DFT results

crystal	case	functional	shortest nonbonded distance from adsorbate N to surface S [Å]	largest change in N-H bond length on adsorption [Å]
NH$_{2}$ adsorbed on monolayer MoS$_{2}$ (freestanding)	non-dissociative adsorption, θ = 0.72 nm⁻²	r2SCAN+rVV10	2.84	0.001